1. Pt5In (space group Cmmm), (010) surface, 17.9 Å film: r2SCAN+D3(BJ)+SOC (remark: doubtful: it includes the strain energy of another functional's geometry) surface energy σ 2.51 J m-2
2. Mg₈LaSb₆(112̄0) surface (space group No. 148), 8.1 Å thick: WC (remark: doubtful: it includes the strain energy of another functional's geometry) surface energy σ 0.80 J m-2
3. SrNi₄P₂(100) surface (space group No. 65), 9.7 Å thick: hybrid DFT (HSE06) (remark: doubtful: it includes the strain energy of another functional's geometry) surface energy σ 1.37 J m-2
4. Au₆AgSn₈(112̄0) surface (space group No. 148), 8.1 Å thick: N12 (remark: doubtful: it includes the strain energy of another functional's geometry) surface energy σ 0.52 J m-2
5. Ta2RuFe3 (space group P63/mmc), (10-10) surface, 4.1 Å film: DFT-PBEsol surface energy σ 3.31 J m-2
6. FeCo₃Ga₂(110) surface (space group No. 123), 6.0 Å thick: hybrid DFT (HSE06) (remark: doubtful: it includes the strain energy of another functional's geometry) surface energy σ 1.41 J m-2
7. CoPt₅(010) surface (space group No. 65), 17.4 Å thick: DFT (r2SCAN) surface energy σ 1.91 J m-2
8. chalcopyrite ZnSiSb₂(110) surface, 6.4 Å thick: optB88-vdW (remark: doubtful: it includes the strain energy of another functional's geometry) surface energy σ 0.63 J m-2
9. ordered In₀.₈Ga₀.₂P₀.₄As₀.₆(100) surface (space group No. 5), 9.3 Å thick: DFT (r2SCAN) surface energy σ 0.92 J m-2
10. ordered In₀.₆Ga₀.₄As₀.₄Sb₀.₆(112̄0) surface (space group No. 160), 6.6 Å thick: hybrid DFT (HSE06) (remark: doubtful: it includes the strain energy of another functional's geometry) surface energy σ 0.51 J m-2
11. ZnReF6 (space group R-3), (11-20) surface, 12.9 Å film: DFT (r2SCAN) surface energy σ 0.79 J m-2
12. Au₂SnSb₂(101̄1) surface (space group No. 166), 10.6 Å thick: MS-B86bl (remark: doubtful: it includes the strain energy of another functional's geometry) surface energy σ 0.69 J m-2
13. NaLuO₂(101̄0) surface (space group No. 166), 9.5 Å thick: MACE-MPA-0 (machine-learned potential) surface energy σ 1.64 J m-2
14. cobalt monosilicide(100) surface (space group No. 62), 5.3 Å thick: MACE-MPA-0 (machine-learned potential) surface energy σ 2.33 J m-2
15. Rb₂CuTaSe₄(010) surface (space group No. 70), 17.3 Å thick: DFT (r2SCAN) surface energy σ 0.25 J m-2
16. La₂RuPd(110) surface (space group No. 225), 7.5 Å thick: r2SCAN+SOC (remark: doubtful: it includes the strain energy of another functional's geometry) surface energy σ 0.99 J m-2
17. PtTe₅(100) surface (space group No. 65), 4.1 Å thick: r2SCAN+SOC (remark: doubtful: it includes the strain energy of another functional's geometry) surface energy σ 0.37 J m-2
18. baryte (barium sulfate), (100) surface plane, 13.3 Å thick: vdW-DF3-opt1 (remark: doubtful: it includes the strain energy of another functional's geometry) surface energy σ 0.76 J m-2
19. K2AlF6 (space group P-3m1), (10-10) surface, 9.7 Å film: HISS (remark: doubtful: it includes the strain energy of another functional's geometry) surface energy σ 0.17 J m-2
20. NbPdGa(110) surface (space group No. 107), 10.2 Å thick: DFT-PBEsol surface energy σ 1.95 J m-2
21. KH2N (space group P21212), (100) surface, 9.2 Å film: PBEsol+D3(BJ) (remark: doubtful: it includes the strain energy of another functional's geometry) surface energy σ 0.37 J m-2
22. NaAgCdSe₂(112̄0) surface (space group No. 156), 4.3 Å thick: PET-MAD-S 1.6 (machine-learned potential) surface energy σ 0.38 J m-2
23. LaNbPO(100) surface (space group No. 129), 8.0 Å thick: MS0 (remark: doubtful: it includes the strain energy of another functional's geometry) surface energy σ 1.41 J m-2
24. ordered CdS₀.₆Te₀.₄(112̄0) surface (space group No. 160), 6.4 Å thick: hybrid DFT (HSE06) surface energy σ 0.28 J m-2